Calculated properties

With MACE-MPA-0 (machine-learned potential), we obtain for Pt2CuAl in P4/mmm a wavenumber of the lowest-lying optical phonon at the Brillouin zone centre (negative if imaginary) of 99.94 1/cm.